Calculations on an ordered alloy with Cd on 1 of 16 Ru sites in Ru in P63/mmc (neutral Ru15Cd cell of symmetry P-6m2, in tension along [0001], other stresses relaxed) with RPBE yield a tensile Cauchy stress σ at a strain of 1% of 4.11 GPa, a tensile Cauchy stress σ at a strain of 2.5% of 9.75 GPa, a tensile Cauchy stress σ at a strain of 5% of 17.7 GPa, a tensile Cauchy stress σ at a strain of 7.5% of 23.1 GPa, a tensile Cauchy stress σ at a strain of 10% of 25.6 GPa and a tensile Cauchy stress σ at a strain of 12.5% of 26.7 GPa.
With ωB97M-V/C-PCM//B3LYP-D4, we obtain for the Si-N bond-breaking reaction in wet etching of silicon nitride (modeled as a Si(NH₂)₂(OH)-NH₂ cluster) by aqueous OH⁻ with N(CH₃)₄⁺ (associative route in 1 M pre-associated etchant with 3 extra explicit solvent waters) (remark: this method missed its lab check) a product-complex free energy at 25 °C, referenced to the free reactants of -54.2 kJ/mol.